Crystal & Symmetry & Case & experiment & Theory & Remark & Result \\
\hline
Sc2RuAl3 & P63/mmc & - & - & r²SCAN & - & formation energy from the elements -0.71 eV atom⁻¹ \\
(1 1 0)-oriented Ga2SiSe surface & I-42d & d_slab = 10.0 Å & - & optPBE-vdW & - & VBM depth below vacuum 5.15 eV \\
ZnPd6La2 & P-3m1 & neutral Pd vacancy (VPd), supercell size: 27 atoms & - & r2SCAN+SOC & - & near-Fermi-level density of states (DOS, window half-width ≈ 0.4 eV) 0.255 states/eV per atom \\
Hf2InC & R3m & (11-20) surface, 4.9 Å film & - & r2SCAN+SOC & - & near-Fermi-level density of states (DOS, window half-width ≈ 0.2 eV) 0.760 states/eV per atom \\
(11-20)-oriented Cd2KCsP2 surface & P-3m1 & d_slab = 4.4 Å & - & PBEsol+D3(BJ) & - & conduction band minimum below the vacuum level 1.17 eV \\
MnPd4Cu4 & - & (110) film, about 11 Å thick (on the ordered crystal's own axes), with Au for the outermost Cu & - & PBEsol & - & near-Fermi-level density of states (DOS, window half-width ≈ 0.2 eV) 0.447 states/eV per atom; DOS spin polarization near E_F 4.56 %; largest local spin magnetic moment μ_spin 3.746 Bohr magnetons \\
(1 1 0)-oriented Cu5YLa4 surface & P4/mmm & d_slab = 5.0 Å & - & PBEsol & - & vacuum work function 2.75 eV \\
MnLa2KO5 & Immm & - & - & HISS & - & largest local spin magnetic moment μ_spin 3.464 Bohr magnetons \\
RhPdZnGa & F-43m & (110) surface, 17.0 Å film & - & vdW-DF3-opt1 & - & near-Fermi-level density of states (DOS, window half-width ≈ 0.2 eV) 0.397 states/eV per atom \\
Ni2AuGa & - & (100) film, about 9 Å thick (on the ordered crystal's own axes), with Co for the outermost Ni & - & HSE06 & - & calculated electronic band gap 0.00 eV \\
Ni2H & P-3m1 & - & - & HSE12s & - & calculated electronic band gap 0.00 eV \\
NaMgSO4F & C2/c & neutral Mg-on-Na antisite, 32-atom cell, from the pure elements & - & LAK & doubtful: it includes the strain energy of another functional's geometry & defect formation energy 3.46 eV \\
TaPtNiCu & I-4m2 & - & - & GAM & - & near-Fermi-level density of states (DOS, window half-width ≈ 0.2 eV) 0.696 states/eV per atom; ⟨v_F⟩ 1.754 10⁵ m/s \\
TaPO5 & P4/nmm & neutral O self-interstitial (O(i)), supercell size: 28 atoms & - & LDA & - & calculated largest E_g near the Fermi energy 2.371 eV; calculated HOMO-LUMO energy gap ΔE_HL 2.371 eV \\
PtSrH4 & Immm & - & - & PET-OMat-S+D3(BJ) (machine-learned potential) & - & atomic volume 11.8 Å³ per atom \\
WMoS3Se & C2/m & sheet, 2 layers & - & HSEsol & - & conduction band minimum below the vacuum level 4.30 eV \\
Zr8La & I4/mmm & - & - & r²SCAN & - & a 9.828 Å; unit-cell edge length c 4.532 Å; ρ_calc 6.591 g/cm3; average nearest-neighbor distance ⟨d_NN⟩ 3.175 Å; shortest interatomic distance d_min 3.123 Å \\
wurtzite zinc selenide & - & - & band gap = 2.8 eV (wurtzite, 0 K, direct) & LDA & - & calculated largest E_g near the Fermi energy 1.079 eV; calculated HOMO-LUMO energy gap ΔE_HL 1.079 eV \\
NiNb2 & C2/m & - & - & PBEsol+DMFT & - & largest lasting magnetic moment of any d shell in the paramagnetic regime 0.103 Bohr magnetons; largest unscreened (instantaneous) d-shell local moment 1.740 Bohr magnetons; quasiparticle mass enhancement 1/Z 1.203 \\
GaAu2CaGe & P4/nmm & neutral Ge vacancy (VGe), 30-atom cell, μ_i = μ_i(pure element) & - & LDA & doubtful: it includes the strain energy of another functional's geometry & defect formation energy 1.65 eV \\
LuLa3O6 & R-3 & - & - & AM05 & - & calculated largest E_g near the Fermi energy 3.848 eV; calculated HOMO-LUMO energy gap ΔE_HL 3.848 eV \\
Cd2AgCu3I8 & C2 & - & - & PBEsol & - & formation energy from the elements -0.50 eV atom⁻¹ \\
Ga7AlN5P3 & Pm & neutral Ga vacancy (site 1 of 7), 32-atom cell & - & B3LYP & doubtful: the moment doesn't fit the electron count, so bands are partly filled on this k-mesh & calculated HOMO-LUMO energy gap ΔE_HL 0.000 eV; net magnetic moment of the simulation cell (spin only) 0.750 Bohr magnetons; largest local spin magnetic moment μ_spin 0.392 Bohr magnetons \\
La2Pd3Si3 & Pmmn & Pt substituting for Pd (site 1 of 3), 1 in 12 & - & r²SCAN & - & substitutional energy -0.45 eV \\